Calculated properties

Compound	Symmetry	System	Functional	Result
HfPtCu	Cmcm	compare: elements	PBE	DFT-PBE energy gap E_g 0.00 eV
orthorhombic BiIrSe	Pmn2_1	-	HSE06	calculated E_g^dir 1.16 eV
Mg2NBr	P-3m1	-	r²SCAN	heat of formation -1.06 eV/atom
BaCoO3	Cmc21	-	r2SCAN+U	calculated E_g^dir 1.52 eV
tetragonal Sr2NiSbO6	I4/m	-	r²SCAN	calculated density 6.21 g/cc; energy relative to competing phases 38 meV atom⁻¹; crystal binding energy relative to isolated atoms 4.94 eV/atom
orthorhombic Li7U2N6	Cmmm	-	r²SCAN	magnetic moment 0.00 Bohr magnetons per atom
triclinic Sr2Ga2B2O5(BO3)2	P-1	-	DD-r2SCANH with spin-orbit coupling	calculated band gap E_g 8.01 eV
monoclinic RbAlGe2O6	C2/m	-	r2SCAN+rVV10	shear elastic modulus 40 GPa; Young's modulus (Y) 103 GPa